Computed values

Within r2SCAN+rVV10//rev-vdW-DF2, Ru(Me-amd)(CO)2 adsorbed on Ru(10-15) precovered with 17.7 Si per nm² (1.69 nm² cell, Me-amd: N,N'-dimethylacetamidinate) (remark: the same calculation in rev-vdW-DF2 missed its lab check on clean surfaces; the surface itself rearranges; the layer rearranges into a lower form than its reference; the layer is metastable) is found to have an E_f [Ru(s)/CH4(g)/NH3(g)/H2O(g)/H2(g) references] of 5.86 eV and a change in adsorbate binding energy from the clean surface (positive = weakened, negative = strengthened) of 1.25 eV. H_i near the amorphous-SiO2/β-Ga2O3(-201) heterointerface (5.2 Å into the β-Ga2O3 from interface 2, bonded to 1 O at charge +1, bonded to 2 Ga at charge -1, Fermi level at the VBM of β-Ga2O3, against H2 molecules) was studied in HISS (remark: one site in one model; not checked against measurements), where its ΔEf, charge state -1 equals 5.86 eV. Within hybrid DFT (HSE06), Ga-site Sn near the a-HfO2/a-InGa3Zn2O8 interface (1.4 Å into the amorphous InGa3Zn2O8 from interface 1, at a site bonded to 5 O, Fermi level at the VBM of amorphous InGa3Zn2O8, against grey Sn and α-Ga) (remark: one site in one model; includes a wider rearrangement of the stack; a lower state of another sort isn't counted; not converged with the cell's size; a hybrid's energy for a metal is a doubtful reference; not checked against measurements) is found to have a ΔEf, charge state +1 of -1.91 eV. the Sb_Si defect near the polar-face SiO2/4H-SiC interface (1.3 Å into the 4H-SiC from interface 2, the C face, (000-1), of 4H-SiC against SiO2, at a site bonded to 4 C, Fermi level at the VBM of 4H-SiC, against rhombohedral Sb and Si) was studied in HISS (remark: one site in one model; not checked against measurements), where its ΔEf, charge state +1 equals 1.67 eV and its ΔEf, charge state 0 equals 5.79 eV. atomic Al adsorbate/Rh(100) system was studied in optB88-vdW//rev-vdW-DF2 (remark: the same calculation in rev-vdW-DF2 missed its lab check), where its ΔE_form vs. Al(s) equals -1.82 eV. amorphous gallium zinc oxide (5:1 Ga:Zn) with one O replaced by F (on a threefold O site with Ga (1.84, 1.86 Å) and Zn (2.03 Å) neighbors in the defect-free host, Fermi energy at the conduction band edge, with respect to ½F2 and ½O2) was studied in HSE06 (relaxed in HSE06) (remark: a learned potential made the glass; not checked against measurements; one site in one model; it settled at another place or with other bonds), where its ΔEf (charge +1) equals 0.12 eV. Within RPBE//rev-vdW-DF2, ZrBr adsorbate on D0₂₃-type ZrAl3(110), Al termination (remark: the same calculation in rev-vdW-DF2 missed its lab check) is found to have a formation energy (reference species: Zr(s), HBr(g), H2(g)) of -2.09 eV. CHCHCHC adsorbed on RuAl(110) exposing both Al and Ru atoms was studied in r2SCAN+rVV10//rev-vdW-DF2 (remark: the same calculation in rev-vdW-DF2 missed its lab check; the slab's lower magnetic state isn't used), where its E_form using CH4 gas and H2 gas as references equals 4.36 eV. a vacancy on a Si site near the interface of pseudomorphic Si on Si0.75Ge0.25(001) (2.1 Å into the Si0.75Ge0.25 from interface 1, at a site bonded to 4 Si, Fermi level at the VBM of Si0.75Ge0.25, against Si) was studied in DFT (r2SCAN) (remark: one site in one model; a nearby site is lower; a lower state of another sort isn't counted; not checked against measurements), where its ΔEf, charge state +2 equals 4.34 eV, its ΔEf, charge state +1 equals 4.13 eV, its ΔEf, charge state 0 equals 4.06 eV and its ΔEf, charge state -1 equals 4.37 eV. SiN(CH3)2 adsorbed on Co/Si-terminated CoSi2(110) was studied in rev-vdW-DF2 (remark: this method missed its lab check), where its ΔEf [CH4(g)/NH3(g)/SiH4(g)/H2(g) reference] equals 0.37 eV. SiH2I on the Si-terminated tetragonal MoSi2(112) surface at an initial Br coverage of 6.5 atoms/nm² (slab area 1.24 × 10⁻¹⁴ cm² per cell) was studied in RPBE//rev-vdW-DF2 (remark: the same calculation in rev-vdW-DF2 missed its lab check on clean surfaces; the surface itself rearranges; the layer has a lower arrangement that the search missed), where its E_f [SiH4(g)/HI(g)/H2(g) reference] equals 0.47 eV and its change in adsorbate binding energy from the clean surface (positive = weakened, negative = strengthened) equals 1.60 eV. Within HISS, Al-site Ga near the a-Al2O3/a-In3GaZn2O8 interface (2.3 Å into the amorphous Al2O3 from interface 2, at a site bonded to 4 O, Fermi level at the VBM of amorphous In3GaZn2O8, against α-Ga and fcc Al) (remark: one site in one model; a hybrid's energy for a metal is a doubtful reference; not checked against measurements) is found to have a ΔEf, charge state 0 of 3.19 eV.